Calculated properties

a free-standing (010) film of 6 cation layers cut from polar orthorhombic (Pca21) Hf0.5Zr0.5O2, polar axis c, Hf and Zr in alternate planes, with 2 H2O taken up on each face per 27 Å² cell; r2SCAN+rVV10 (remark: not checked against measurements); average cation Bader charge in cation layer 1 from the surface (averaged over both surfaces): 2.68 e; average cation Bader charge in cation layer 2 from the surface (averaged over both surfaces): 2.67 e; average cation Bader charge in cation layer 3 from the surface (averaged over both surfaces): 2.67 e
m-ZrO2 (110) slab in vacuum (P21/c, 8 cation layers), with 3 HF taken up on each face per 39 Å² cell; r2SCAN+rVV10 (remark: not checked against measurements); average cation Bader charge in cation layer 1 from the surface (averaged over both surfaces): 2.72 e; average cation Bader charge in cation layer 2 from the surface (averaged over both surfaces): 2.69 e; average cation Bader charge in cation layer 3 from the surface (averaged over both surfaces): 2.68 e; average cation Bader charge in cation layer 4 from the surface (averaged over both surfaces): 2.68 e
free-standing (101) slab of polar orthorhombic (Pca21) HfO2 with 8 cation layers, polar axis c, at -3% biaxial strain, bare, faces named by its polarization as cut; r2SCAN+rVV10 (remark: not checked against measurements; the film left that phase as it relaxed, and what it became depends on the search); mean Bader charge of the cations in cation layer 1 from the face the polarization points toward: 2.59 e; mean Bader charge of the cations in cation layer 2 from the face the polarization points toward: 2.65 e; mean Bader charge of the cations in cation layer 3 from the face the polarization points toward: 2.66 e; mean Bader charge of the cations in cation layer 4 from the face the polarization points toward: 2.66 e; mean Bader charge of the cations in cation layer 5 from the face the polarization points toward: 2.66 e; mean Bader charge of the cations in cation layer 6 from the face the polarization points toward: 2.66 e